compound & space group & case & functional & remark & result \\
\hline
decomposition of adsorbed Ti(NH2)Br4 to adsorbed TiBr4 and adsorbed NH2 on N/Ti-terminated TiN(100) & - & - & rev-vdW-DF2 & this method missed its lab check & E_TS − E_IS, with the adsorbed reactant as initial state 1.10 eV \\
a-SiO2 with an OH site density of 4.1 sites/nm² & - & reaction O-H* + Hf(MeCp)2Me(OMe) → O-Hf(MeCp)2(OMe)* + CH4 (Hf(MeCp)2Me(OMe) = methoxo(methyl)bis(methylcyclopentadienyl)hafnium) at a full inhibitor layer of butylphosphonic acid (bound by BuPO3H2 + OH* → PC4H10O3* + H2O; 3.4 per nm²), A = 1.45 nm², P = 10 Pa & transition-state theory on rev-vdW-DF2//r2SCAN+rVV10 & not checked against measurements; from a constrained structure, not a true saddle; one patch of a glass that a learned potential made; the final products' energy is unknown; the slab has a lower form; with estimated vibrations & base-10 logarithm of the per-site net rate in s⁻¹ at 150 °C, assuming no competing reactions -51.6; base-10 logarithm of the per-site net rate in s⁻¹ at 250 °C, assuming no competing reactions -42.5; base-10 logarithm of the per-site net rate in s⁻¹ at 350 °C, assuming no competing reactions -36.3 \\
two-atom system of uncharged Fe and Ge in free space & - & lowest electronic state found, head-on collision, vs. center-of-mass energy & scalar-relativistic ωB97M-V & not checked against measurements & distance of closest approach at 1000 eV 0.541 Å; distance of closest approach at 3000 eV 0.3837 Å \\
bixbyite In2O3 & Ia-3 & complex of substitutional nitrogen on the oxygen site and a missing indium atom, lowest-energy configuration for each charge state & r2SCAN & the supercell may bias an open shell's anisotropy; not checked against measurements & biaxial strain coefficient of the defect formation energy ((001) plane, tensile positive), lowest value over all orientations, charge state 0 -69 meV/%; biaxial strain coefficient of the defect formation energy ((001) plane, tensile positive), highest value over all orientations, charge state 0 23 meV/%; minimum ∂E_form/∂ε over orientations, uniaxial tension along [110] with lateral relaxation, charge state 0 -46 meV/%; highest slope of formation energy vs. tensile strain among defect orientations, uniaxial stress along [110], charge 0 61 meV/% \\
beta-Ga2O3 & C2/m & complex of a missing oxygen atom and interstitial hydrogen, charge +1, on the O site with 3 Ga at 1.84 to 1.94 Å, atom: Ga with 1 H at 1.62 Å and 3 O at 1.84 to 1.86 Å, 1.6 Å from the defect & r2SCAN ΔSCF & such values missed their lab check, which had only other elements; the H fills the vacancy & Ga 2p XPS chemical shift vs. the equivalent site in the defect-free crystal 0.44 eV; ΔE_B(Ga 2p) relative to the perfect-crystal Ga site average 0.49 eV; initial-state contribution to the Ga 2p core-level shift relative to the same site in the perfect crystal 0.66 eV; final-state contribution to the Ga 2p core-level shift relative to the same site in the perfect crystal -0.22 eV \\
C at the coincidence interface of Cu(111) with Si-terminated 3C-SiC(111) & - & one solute atom per 0.72 nm², matched at 13:9 surface cells, rotated by 13.9°, SiC strained by -1.4% and -1.4% & PBEsol & the same calculation in r2SCAN missed its lab check; an idealized interface, with no sites tried inside the SiC; the conductor would break within itself first & Rice-Wang change in work of separation per solute atom, solute on the Cu fracture surface (negative if embrittling) -0.03 eV \\
gaseous Sn(SH)3 & - & name: tris(sulfanyl)tin & CCSD(T)//ωB97X-D3(BJ) & not checked against measurements & vertical ionization energy 8.00 eV; first adiabatic ionization energy 7.18 eV; vertical electron affinity EA_v 2.47 eV; EA (adiabatic) 3.20 eV; E(neutral) − E(anion) at the anion's equilibrium geometry 3.71 eV \\
low-density non-crystalline InGaZnO4 (mass density 5.24 g/cm³) & - & O atom (bonded to 1 Ga and 2 Zn; 3.30 Å from the defect) at interstitial H (charge -1; as a hydroxyl; nearest metals Ga at 2.5 Å, In at 2.6 Å, Zn at 2.8 Å, In at 3.0 Å and In at 3.1 Å) & r2SCAN & such values missed their lab check; a learned potential made the glass; metals trap two of the electrons, and in HSE06 such forms are almost never as stable as charge +1 & nuclear quadrupole coupling constant C_Q of ¹⁷O 4.83 MHz; EFG asymmetry parameter η 0.14 \\
AlN(10-10), with one OH on each top Al and one H on each top N, after adsorbing 6.5 HCl per nm² & - & 0.93 nm² supercell & rev-vdW-DF2//r2SCAN+rVV10 & a rebuilt layer, which a real surface needn't reach; the starting surface has a lower form & change in the vacuum level from the unmodified surface, with potentials aligned deep in the slab 0.68 eV \\
anatase TiO2 & - & substitutional copper on the titanium site, charge +2, spin 5/2, about Cs symmetry, nucleus: O with 1 Cu at 2.01 Å and 2 Ti at 2.08 to 2.16 Å, 2.01 Å from the atom with the most spin, mean of 2 alike & r2SCAN on HSE06 geometries & a lower, rearranged state exists; in a test radical the isotropic part was over 25% off the all-electron value & a_iso(¹⁷O) -28.3 MHz; uniaxial hyperfine constant b of the oxygen-17 nucleus (A∥ = a + 2b) -21.4 MHz \\
hydroxylated monoclinic HfO2(-111), with 2.3 terminal OH and 2.3 bridging OH per nm² & - & band of the O-H stretch of hydrogen-bonded OH bonded to two Hf (2 modes per cell) at the reacting site before the step O-H* + HfBr4 → O-HfBr3* + HBr, 1.3 nm² cell & PBEsol & not checked against measurements & absolute IR intensity A per cell (E-field perpendicular to the surface) 91 km/mol \\
oxygen vacancy in amorphous In–Ga–Zn–O (In:Ga:Zn = 5:1:3) & - & mean of the values at the individual sites & HSE06 (relaxed in HSE06) & a learned potential made the glass; not checked against measurements; the RPA puts such levels lower in energy; leaves out sites that trap nothing, so probably too deep for the whole film; some of its traps are shallow in r2SCAN, and may ionise in a larger cell & (2+/0) charge transition level below the CBM -0.34 eV \\
polar dissociation of gaseous CF3CH2OCF2CHF2 under electron impact (negative ion: CHF2CF2O⁻, positive ion: rearranged CF3CH2⁺) & - & parent molecule: 1,1,2,2-tetrafluoroethyl 2,2,2-trifluoroethyl ether & B2GP-PLYP-D3(BJ)//ωB97X-D3(BJ) & not checked against measurements & 0 K thermochemical threshold energy 8.53 eV \\
breaking of the silicon-silicon bond in Si(OH)3-SiH3 (a molecular model of silicon) by HF under aqueous conditions & - & 1 M etchant, 4 more waters treated explicitly, associative channel & LC-ωPBE-D3(BJ)/SMD//B3LYP-D4 & this method missed its lab check & Gibbs free energy barrier at 25 °C (largest rise from the reactants or any preceding minimum) 86.3 kJ/mol; common logarithm of the transition-state theory (TST) rate per bond per second in 1 molar etchant at 25 °C -2.3 \\
adsorbate-free Ru(0001) & - & surface Ru atom (bonded to 9 Ru, and to Sn of the adsorbate; level with the adsorbate-free surface's top heavy atom) beside reacted Sn(NMe2)4 (split into C6H18N3Sn (on Ru) and C2H6N (on Ru)), adsorption density 0.99 nm⁻² & RPBE ΔSCF on r2SCAN+rVV10 geometries & its lab check passed, but had no case like this; other products may be lower & binding energy E_b of the ruthenium 3d5/2 level with respect to the Fermi energy after calibration to one experimental line 279.63 eV; Ru 3d5/2 relative binding energy (substrate line set to zero) -0.36 eV \\
the reaction Al(N(CH3)2)2(Cp)* → Al(N(CH3)2)(Cp)* + N(CH3)2* on Al-terminated γ-TiAl(110) & - & - & RPBE//rev-vdW-DF2 & this method puts whole depositions too far uphill & reaction energy with each species adsorbed separately -0.53 eV \\
amorphous gallium zinc oxide with an atomic Ga:Zn ratio of 2:1 & - & O atom (bonded to 3 Ga; 2.64 Å from the defect) at an O vacancy holding one H (charge +1; as H on metal; the missing O was bonded to 3 Ga; nearest metals Ga at 1.8 Å, Ga at 2.0 Å, Ga at 2.3 Å, Ga at 3.3 Å and Zn at 3.4 Å) & r2SCAN & not checked against measurements; a learned potential made the glass; without the cell's charged background, about 0.2 eV higher per unit of positive charge; with the core hole its sign may differ & initial-state oxygen 1s core-electron binding energy minus its mean value in the film without defects 0.35 eV; defect-induced initial-state shift in the O 1s binding energy of the same atom 0.38 eV \\
*CH3CH(CH3)CH3 → *CH3CH(CH2)CH3 + *H on the Al/Ni-terminated NiAl(110) facet & - & - & harmonic transition-state theory on optB88-vdW//rev-vdW-DF2 & the same calculation in rev-vdW-DF2 missed its lab check on barriers & lg(k_fwd/s⁻¹) at 200 °C -2.3; lg(k_fwd/s⁻¹) at 300 °C 0.2; lg(k_fwd/s⁻¹) at 400 °C 2.0; log10 of the site-normalized backward rate constant in s⁻¹ at unit coverages, 300 °C 7.1; common logarithm of the reaction probability per molecule striking the surface from the gas at 300 °C -11.3 \\
OSG (SiCOH) with a Si-CH2-Si to Si-O-Si ratio of 1:3 (Si32C16O48H32 cell) & - & reaction Si-C + NH3 → Si-NH2 + H-C of one molecule with one Si-C bond, for one 1.86 Å Si–C bond selected for low transition-state energy, attacked Si coordinated by 2 O and 2 C, leaving C by 2 H and 2 Si, at 105°, 106° and 126° to the breaking bond & transition-state theory on r2SCAN+rVV10 & not checked against measurements; the glass is a bond-switching model; no tunnelling or back reaction & log10(A/s⁻¹) at 900 °C (ZPE term included in A) 9.8 \\
the gas-phase dissociation WOF → WF + O & - & - & ωB97M-V//ωB97X-D3(BJ) & not checked against measurements & bond strength (BDE, 0 K) 7.63 eV \\
interstitial H in amorphous Ga-Zn-O with an Ga/Zn atomic ratio of 5/1 & - & realization no. 3 of the 174-atom cell & DD-PBE0 + transition-state theory with r2SCAN prefactors & a learned potential made the glass; the activation energy is too high, to judge by measurements & log10 of the defect diffusion coefficient in cm²/s for charge state +1 at 100 °C -20.2; log10 of the defect diffusion coefficient in cm²/s for charge state +1 at 200 °C -16.1; log10 of the defect diffusion coefficient in cm²/s for charge state +1 at 300 °C -13.5; log10 of the defect diffusion coefficient in cm²/s for charge state +1 at 400 °C -11.6 \\
Σ5 (210)[001] symmetric tilt CSL boundary in L1₂ Al3Sc with Sc substituted by Mg & - & substitutional at the most open Sc site, one solute per 1.12 nm² & r2SCAN & not checked against measurements & segregation energy relative to a substitutional site in bulk Al3Sc (negative = favorable segregation) -0.45 eV \\
Ge–Ge bond cleavage in GeH2(GeH3)-GeH3 (Ge cluster model) by H2O, assisted by HF, in aqueous solution & - & adduct-free direct pathway, 1 M etchant, 3 added explicit waters & ωB97M-V/SMD//B3LYP-D4 & this method missed its lab check & ΔG_RC relative to isolated reactants (T = 25 °C) 27.2 kJ/mol; Gibbs energy of the transition state relative to the separated reactants (Ge-O forms, Ge-Ge breaks and H transfer, 25 °C) 164.9 kJ/mol; G(product complex) − G(separated reactants) at 25 °C 39.7 kJ/mol \\
Σ27 (115)[1-10] symmetric tilt grain boundary in fluorite CoSi2 & - & - & PBEsol & not checked against measurements; may include another fault beside the boundary; a lower structure may exist & grain boundary formation energy 0.977 J m⁻² \\